First-principles data

r2SCAN run on Be₂(BO₃)F(101̄10) surface (R3̄c, rhombohedral), top layer a half-occupied layer of F, then O finished: energy of occupied surface states above the valence band maximum = 1.87 eV, energy separation of unfilled surface states below the conduction-band bottom = 0.18 eV, directionally averaged tensile surface stress = -0.4 N/m
r²SCAN+U run on strontium vanadium fluoride SrVF₆ (P1̄, triclinic), (11̄0) slab, top layer F, then F and F finished: energy of occupied surface states above the valence band maximum = 0.29 eV, directionally averaged tensile surface stress = 0.9 N/m
r2SCAN run on celestine (SrSO₄), (210) slab, top layer O, then O and SrSO₂ finished: energy of occupied surface states above the valence band maximum = 0.62 eV, energy separation of unfilled surface states below the conduction-band bottom = 0.13 eV, directionally averaged tensile surface stress = 1.2 N/m
r2SCAN run on YOF(201) surface (Pnma, orthorhombic), top layer OF, then O finished: energy of occupied surface states above the valence band maximum = 0.56 eV, energy separation of unfilled surface states below the conduction-band bottom = 0.32 eV, directionally averaged tensile surface stress = 2.7 N/m
r²SCAN+U run on CoAs₂O₆(101̄2) surface (P3̄1m, trigonal), top layer O, then As finished: energy of occupied surface states above the valence band maximum = 0.60 eV, directionally averaged tensile surface stress = 1.3 N/m
r²SCAN+rVV10 run on BaBAsS₄(100) surface (Pnma, orthorhombic), top layer S, then BAs, 2 S and S finished: energy of occupied surface states above the valence band maximum = 0.55 eV, directionally averaged tensile surface stress = 0.0 N/m
r²SCAN+U run on cesium cobalt fluoride Cs₂CoF₆ (Fm3̄m, cubic), (331) slab, top layer 2 F, then Cs finished: energy of occupied surface states above the valence band maximum = 0.34 eV, directionally averaged tensile surface stress = 0.1 N/m
r²SCAN+rVV10 run on lecontite (NH₄NaSO₄·2H₂O), (001) slab, top layer Na, then O finished: energy of occupied surface states above the valence band maximum = 0.19 eV, directionally averaged tensile surface stress = 0.0 N/m
r²SCAN+rVV10 run on Sr6Bi2AsP (P21/c), (10-1) surface, ending in 2 Sr over Sr finished: energy of occupied surface states above the valence band maximum = 0.15 eV, directionally averaged tensile surface stress = 0.1 N/m
r2SCAN run on sodium neodymium sulfide NaNdS₂ (R3̄m, rhombohedral), (101̄1) slab, top layer a half-occupied layer of Na, then S (remark: 4f levels left out) finished: energy of occupied surface states above the valence band maximum = 0.21 eV, directionally averaged tensile surface stress = -0.1 N/m
r²SCAN+U run on chromium molybdenum fluoride CrMoF₆ (R3̄, rhombohedral), (112̄0) slab, top layer F, then F and F finished: energy of occupied surface states above the valence band maximum = 1.35 eV, energy separation of unfilled surface states below the conduction-band bottom = 0.77 eV, directionally averaged tensile surface stress = -0.3 N/m
r2SCAN run on scandium vanadium oxide ScV₃O₉ (C2/c, monoclinic), (101̄) slab, top layer a half-occupied layer of O, then VO, O and O finished: energy of occupied surface states above the valence band maximum = 1.08 eV, directionally averaged tensile surface stress = 1.2 N/m
r²SCAN+U run on CoTiWO6 (P-31c), (2-1-14) surface, ending in half a plane of O over O, half a plane of O and CoTiW finished: energy of occupied surface states above the valence band maximum = 0.22 eV, directionally averaged tensile surface stress = -0.4 N/m
r2SCAN run on strontium magnesium fluoride SrMgF₄ (Cmcm, orthorhombic), (100) slab, top layer SrMgF₄, then SrMgF₄ finished: energy of occupied surface states above the valence band maximum = 0.41 eV, energy separation of unfilled surface states below the conduction-band bottom = 0.51 eV, directionally averaged tensile surface stress = 0.8 N/m
r2SCAN run on 4H-ZnS(101̄0) surface, top layer ZnS, then Zn₂S₂ finished: energy of occupied surface states above the valence band maximum = 0.35 eV, directionally averaged tensile surface stress = -0.1 N/m
r2SCAN run on calcium titanium oxide Ca₂TiO₄ (Pnma, orthorhombic), (110) slab, top layer 2 O, then TiO finished: energy of occupied surface states above the valence band maximum = 1.54 eV, energy separation of unfilled surface states below the conduction-band bottom = 0.73 eV, directionally averaged tensile surface stress = -0.1 N/m